Simulation summary

At the PBE+D3(BJ) level, AuSO3 [P21/m] shows a formation energy from the elements of -0.39 eV atom⁻¹.

According to GGA-PBEsol, tetragonal Na1 O6 Sn2 Y1 [P4/mmm] has a formation energy from the elements of -2.10 eV atom⁻¹.

At the DFT-LDA level, theta-Ga2Cu [P4/mmm] shows a formation energy from the elements of 0.05 eV atom⁻¹.

According to GGA-PBEsol, tetragonal Cu2 Ga1 S4 Tl1 [I-4] has a formation energy from the elements of -0.43 eV atom⁻¹.

At the BLYP level, monoclinic Ge1 O7 Si1 Y2 [Pm] (remark: doubtful: it includes the strain energy of another functional's geometry) shows a formation energy from the elements of -2.98 eV atom⁻¹.

According to GGA-PBE, tetragonal Fe1 Ni1 Sc1 Si3 [I4/mmm] has a formation energy from the elements of -0.55 eV atom⁻¹.

According to GGA-PBE, TiTaNb2 [Pmmm] has a formation energy from the elements of 0.04 eV atom⁻¹.

At the GGA-PBE level, monoclinic Cd1 O4 Sn1 Zn2 [Pm] (remark: doubtful: it includes the strain energy of another functional's geometry) shows a formation energy from the elements of -1.16 eV atom⁻¹.

At the GGA-PBE level, rhombohedral Ni1 Pt1 Ru2 Si8 [R3m] shows a formation energy from the elements of -0.34 eV atom⁻¹.

According to LAK, tetragonal Ca2 La1 P1 Si1 [P4mm] has a formation energy from the elements of -0.49 eV atom⁻¹.

At the GGA-PBEsol level, L12 ZnPt3 [Pm-3m] (remark: doubtful: it includes the strain energy of another functional's geometry) shows a formation energy from the elements of -0.30 eV atom⁻¹.

At the BLYP level, tetragonal Ba2 Nb1 O6 Sn1 [P4/mmm] shows a formation energy from the elements of -2.74 eV atom⁻¹.

At the LAK level, trigonal Cu2 K1 Li1 Te2 [P-3m1] (remark: doubtful: it includes the strain energy of another functional's geometry) shows a formation energy from the elements of -0.62 eV atom⁻¹.

At the GGA-PBE level, Ni2Cu3Al3 [P4mm] (remark: doubtful: it includes the strain energy of another functional's geometry) shows a formation energy from the elements of -0.21 eV atom⁻¹.

According to PBEsol+D3(BJ), trigonal Ga2 In2 S2 Se1 Te1 [P3] (remark: doubtful: it includes the strain energy of another functional's geometry) has a formation energy from the elements of -0.43 eV atom⁻¹.

According to GGA-PBEsol, cubic Bi1 K1 O6 Sr1 Zr1 [F-43m] (remark: doubtful: it includes the strain energy of another functional's geometry) has a formation energy from the elements of -2.30 eV atom⁻¹.